formula	symmetry	system	method	remark	result
Y₂NiAl₄Si₂	I4/mmm	-	PBEsol+SOC	-	electronic DOS in a window of about ±0.2 eV centered on the Fermi energy 0.350 states/eV per atom
MoIr₃	P6₃/mmc	-	WC	-	electronic DOS in a window of about ±0.2 eV centered on the Fermi energy 0.599 states/eV per atom
AlBN2	Pmm2	at 8 GPa	revTPSS	-	effective mass of electrons 0.55 m₀
K₅AuBi₂	R3̄m	-	PBEsol	-	Voigt–Reuss–Hill shear modulus 5.30 GPa; E_VRH 14.29 GPa; elastic stiffness coefficient c11 29.09 GPa; elastic stiffness coefficient c12 13.77 GPa; elastic stiffness coefficient c13 3.97 GPa
BeZn₃TeS₃	R3m	Cm atomic arrangement with 50% mixed pairs	r²SCAN0	-	absorption edge at α = 10 μm⁻¹ 5.029 eV; spectral reflectance at 589 nm 16.14 %; refractive index at a wavelength of 589 nm 2.343; optical constant k at λ = 589 nm 0.000; refractive index at a wavelength of 193 nm 3.394; optical constant k at λ = 193 nm 1.006
ordered MnAl₀.₅Ga₀.₅Ge	Imma	ferromagnetic	r2SCAN	-	magnetic moment per atom 0.75 μ_B/atom
BaTaIrO₆	P312	-	SCAN0	-	highest spin magnetic moment among all atomic sites 1.315 Bohr magnetons
Ti₃Ru₂Fe	P4/mmm	at 12 GPa	r2SCAN	-	mean atomic volume 13.3 Å³/atom
Sr₂FeWSe₆	Fm3̄m	-	PBEsol	-	electronic DOS in a window of about ±0.2 eV centered on the Fermi energy 0.799 states/eV per atom; spin polarisation in the vicinity of the Fermi level -12.01 %; highest spin magnetic moment among all atomic sites 3.000 Bohr magnetons
ε-TeI₄	-	+2.4% isotropic strain within the (001) plane	HSE06+D3	-	mean atomic volume 46.2 Å³/atom
CdGaPTe	R3m	-	optB88-vdW	-	mean atomic volume 28.0 Å³/atom
FePt₄Ni₄	I4/mmm	uniaxially strained by -1.6% along [100]	PBEsol	-	electronic DOS in a window of about ±0.2 eV centered on the Fermi energy 0.957 states/eV per atom; spin polarisation in the vicinity of the Fermi level -23.91 %; highest spin magnetic moment among all atomic sites 2.946 Bohr magnetons; ΔE vs. the undeformed cell 3.187 meV/atom; uniaxial stress (+ tensile, − compressive) -5.065 GPa
CrFCl2	Immm	-	LDA+U	-	highest spin magnetic moment among all atomic sites 2.505 Bohr magnetons
C8H18N2S4	C2/m	-	r²SCAN+D3(BJ)	-	formation energy per atom -0.16 eV/atom
ordered In₁.₇₅Ga₀.₂₅AsBi	Pm	-	r2SCAN	-	calculated Eg 0.00 eV
NbLi₇	Fm3̄m	-	PBEsol	-	calculated Eg 0.00 eV
V₃IrRh	Cmcm	-	optB88-vdW	doubtful: it includes the strain energy of another functional's geometry	ΔE relative to the Cmmm configuration -0.541 meV/atom
ZrPdGe	P63mc	-	HSE06	-	calculated Eg 0.00 eV
LaCoGe₆	P4/mmm	-	HSE06	without LO-TO splitting	highest-frequency Γ mode without LO–TO splitting 216 cm-1
CaCoF₅	Immm	-	SCAN+rVV10	doubtful: it includes the strain energy of another functional's geometry	formation energy per atom -3.06 eV/atom
Fe3Ir2Ni5	P3m1	on the lattice of Fe3Co2Ni5	PBEsol	-	magnetic moment per atom 0.81 μ_B/atom
MgP₂O₆	P3̄1m	-	HSE06	-	elastic stiffness coefficient c33 249.8 GPa; elastic stiffness coefficient c44 73.38 GPa; Poisson's ratio (Hill) 0.233; polycrystalline longitudinal sound velocity 9.537 km/s; speed of sound (shear waves, polycrystal) 5.627 km/s; Debye temperature derived from elastic moduli 906.5 K
BaHg₂P₂	P3̄m1	in the unit cell of RaHg₂P₂	WC	-	electronic DOS in a window of about ±0.2 eV centered on the Fermi energy 0.065 states/eV per atom
Ge₆Se₅Te	C2/m	at 8 GPa	r2SCAN	-	cell parameter a 12.83 Å; cell parameter along the b axis 3.887 Å; c-axis length 10.96 Å; calculated density 6.443 g/cm³; mean nearest-neighbour (NN) spacing 2.709 Å; minimum distance from Ge to its nearest neighbors 2.667 Å